Computed values

PBEsol gives Si: silicon with 1 Li and 1 H added, and 1 Si removed, in charge state −2, structure 2a3a56 an E − E_initial of -0.30 eV.

PBEsol gives SiC: 4H-SiC with 1 B and 1 N added, and 1 C removed, structure 373d75 an E − E_initial of 0.17 eV.

r2SCAN predicts that Al2O3: the α-Al2O3(0001) surface with 2 F, 2 O and 2 H added, structure 9fb915 has an E − E_initial of -5.89 eV.